Computed values

1. monoclinic PbK2SeTe (P2_1/m), (010) slab, 13.5 Å thin film: GGA-PBEsol electron affinity 2.71 eV
2. orthorhombic PdK2S2 (Cmc2_1), (010) slab, 17.2 Å thin film: LDA electron affinity 3.17 eV
3. monoclinic SnAuSbTe3 (P2_1/m), (010) slab, 4.3 Å thin film: mTASK electron affinity 3.41 eV
4. monoclinic V2BaO6 (C2/m), (010) slab, 5.6 Å thin film: HISS electron affinity 3.45 eV
5. triclinic GaFrSSe (P-1), (100) slab, 11.1 Å thin film: HSE electron affinity 2.40 eV
6. MgCdSSe (P4/mmm), (110) surface, 13.6 Å film: r2SCAN+SOC electron affinity 4.66 eV
7. tetragonal Pb4GeSe5 (I4), (100) slab, 9.5 Å thin film: HSEsol electron affinity 3.38 eV
8. orthorhombic GaLaSe2 (Cmcm), (110) slab, 8.2 Å thin film: HSE (remark: doubtful) electron affinity 3.86 eV